Calculated properties

Calculations on HfCl4 adsorbed on a full inhibitor layer of (dimethylamino)dimethyl(3,3,3-trifluoropropyl)silane (bound by SiMe2(C2H4CF3)(NMe2) → SiC6H13NF3* + CH3*; 1.3 per nm²) on bare W(110) slab (1.48 nm² cell, gas at 10 Pa) with transition-state theory on rev-vdW-DF2//r2SCAN+rVV10 (remark: not checked against measurements; the inhibitors move aside, over an unknown barrier; with estimated vibrations) yield a base-10 logarithm of the equilibrium fractional coverage of the intact adsorbate at 250 °C, without reactions of -0.2.
With transition-state theory on rev-vdW-DF2//r2SCAN+rVV10, we obtain for MoCl5 adsorbed on a full inhibitor layer of pentanenitrile (bound by BuCN → C5H8N* + ½ H2; 2.8 per nm²), less one molecule per cell, on bare (100) face of TiN (1.78 nm² cell, gas at 10 Pa) (remark: not checked against measurements; its electronic state is in doubt; with estimated vibrations) a base-10 logarithm of the equilibrium fractional coverage of the intact adsorbate at 400 °C, without reactions of 0.0.
With RPBE//r2SCAN+rVV10, we obtain for the reaction C6H9* + H2 → BuCCH + H* at a full inhibitor layer of 1-hexyne (bound by BuCCH → C6H9* + ½ H2; 6.3 per nm²) on bare Ru(0001) slab (1.57 nm² cell) (remark: r2SCAN+rVV10 missed its lab check on layers' densities and losses) a reaction energy from the separated reactants to the adsorbed products of 0.12 eV, a reaction energy to the fully separated products, referenced to the separated reactants of -1.26 eV and a reaction energy for desorption of the gaseous product of -1.38 eV.
With transition-state theory on r2SCAN+rVV10, we obtain for the reaction OMe* + MoOCl4 → MoOCl4(OMe)* (bound by one of its O in the place of that OMe) on α-cristobalite SiO2(101) with a surface OCH3 density of 4.9 nm⁻² (1.63 nm² cell, gas at 10 Pa) (remark: this method missed its lab check on sticking probabilities; an unconfirmed saddle; with estimated vibrations) an Arrhenius activation energy for reaction from the adsorbed state (250 °C) of 1.24 eV, a log10 of the frequency factor for reaction of the adsorbed molecule in s⁻¹ at 250 °C of 11.8, a log10 of the forward rate constant from the adsorbed state (s⁻¹) at 250 °C of -0.1, a log10 k_r (reverse reaction, k_r in s⁻¹) at 250 °C of 2.6 and a log10 of the site-normalized forward reaction rate in s⁻¹ at 250 °C, treating the reaction as irreversible of -7.3.
Calculations on tris(acetylacetonato)ruthenium adsorbed on disordered RuO2 adlayer on Ru(0001) with surface OH coverage of 3.8 per nm² (model of native RuOx on Ru) (1.57 nm² cell, gas at 10 Pa) with transition-state theory on r2SCAN+rVV10 (remark: not checked against measurements; one patch of a glass that a learned potential made) yield a base-10 logarithm of the equilibrium fractional coverage of the intact adsorbate at 250 °C, without reactions of -0.5.
Calculations on the reaction [C4H9S]* + ZrCp(NMe2)3 → NMe2* + [C4H9S]Zr(C5H5)(NMe2)2 (ZrCp(NMe2)3 = (cyclopentadienyl)tris(dimethylamido)zirconium) at a full inhibitor layer of butanethiol (bound by BuSH + OH* → C4H9S* + H2O; 3.3 per nm²), less one molecule per cell, on amorphous HfO2 with 6.7 OH per nm² (1.19 nm² cell) with r2SCAN+rVV10 (remark: not checked against measurements; in the adsorbed product the ligand only bridges to the surface; one patch of a glass that a learned potential made) yield a reaction energy from the separated reactants to the adsorbed products of -0.52 eV.
Calculations on the reaction C8H20NSi* + H2 → SiMe2(nBu)(NMe2) + H* at a full inhibitor layer of butyl(dimethylamino)dimethylsilane (bound by SiMe2(nBu)(NMe2) → SiC8H20N* + ½ H2; 1.3 per nm²) on bare Cu(111) (1.48 nm² cell, gas at 10 Pa) with transition-state theory on optB88-vdW//r2SCAN+rVV10 (remark: r2SCAN+rVV10 missed its lab check on layers' densities and losses) yield an Arrhenius activation energy for reaction from the adsorbed state (250 °C) of 0.80 eV, a log10 of the forward rate constant from the adsorbed state (s⁻¹) at 250 °C of 2.5, a log10 k_r (reverse reaction, k_r in s⁻¹) at 250 °C of -4.2, an Arrhenius activation energy for product desorption into the gas phase at 250 °C of 1.39 eV, a log10[k_des(product) (s⁻¹)] at 250 °C of 4.7 and a base-10 logarithm of the reactive sticking coefficient, 250 °C of -9.8.
With transition-state theory on r2SCAN+rVV10, we obtain for the reaction N-H* + RuCp2 → N-Ru(C5H5)* + CpH (RuCp2 = bis(cyclopentadienyl)ruthenium) on amorphous Si3N4 with 4.3 × 10¹⁴ F/cm² and 4.3 × 10¹⁴ NH/cm² (1.16 nm² cell, gas at 10 Pa) (remark: this method missed its lab check on sticking probabilities; a higher saddle may lie on the way; its edge-sharing tetrahedra may be unusually reactive; one patch of a glass that a learned potential made; the product can fall back, so it assumes a further step that takes 1 s; the slab has a lower form) a base-10 logarithm of the per-site net rate in s⁻¹ at 150 °C, assuming no competing reactions of -23.5, a base-10 logarithm of the per-site net rate in s⁻¹ at 250 °C, assuming no competing reactions of -19.0, a base-10 logarithm of the per-site net rate in s⁻¹ at 350 °C, assuming no competing reactions of -15.1 and a base-10 logarithm of the per-site net rate in s⁻¹ at 450 °C, assuming no competing reactions of -12.5.
Calculations on H2 adsorbed on a full inhibitor layer of HCOOH (bound by HCOOH → CHO2* + ½ H2; 7.2 per nm²) on bare Mo(110) (1.54 nm² cell) with RPBE//r2SCAN+rVV10 (remark: r2SCAN+rVV10 missed its lab check on layers' densities and losses) yield a molecular adsorption energy (negative if bound) of 0.01 eV.
Calculations on the reaction Ta(NMe2)5 → Ta(NMe2)4* + NMe2* (Ta(NMe2)5 = pentakis(dimethylamido)tantalum) at a full inhibitor layer of bis(dimethylamino)dimethylsilane (bound by SiMe2(NMe2)2 → SiC4H12N* + C2H6N*; 1.3 per nm²) on bare cubic TaN(100), distorted (1.54 nm² cell, gas at 10 Pa) with transition-state theory on optB88-vdW//r2SCAN+rVV10 (remark: not checked against measurements; a product has no bond to the surface, and might desorb; from a constrained structure, not a true saddle; its electronic state is in doubt; the ideal slab's distortion is peculiar to this cell; the product can fall back, so it assumes a further step that takes 1 s; with estimated vibrations) yield a base-10 logarithm of the per-site net rate in s⁻¹ at 150 °C, assuming no competing reactions of -13.7, a base-10 logarithm of the per-site net rate in s⁻¹ at 250 °C, assuming no competing reactions of -14.4 and a base-10 logarithm of the per-site net rate in s⁻¹ at 350 °C, assuming no competing reactions of -14.9.
Calculations on tetrakis(ethylmethylamido)hafnium adsorbed on clean tungsten-terminated WC(0001) (0.88 nm² cell) with transition-state theory on rev-vdW-DF2//r2SCAN+rVV10 (remark: not checked against measurements; a lower, reacted state exists; crowded by its periodic images) yield an Arrhenius activation energy for molecular desorption (250 °C) of 3.58 eV, a log10 of the rate coefficient for molecular desorption in s⁻¹ at 150 °C of -18.4, a log10 of the rate coefficient for molecular desorption in s⁻¹ at 250 °C of -10.2, a log10 of the rate coefficient for molecular desorption in s⁻¹ at 350 °C of -4.7 and a log10 of the rate coefficient for molecular desorption in s⁻¹ at 450 °C of -0.8.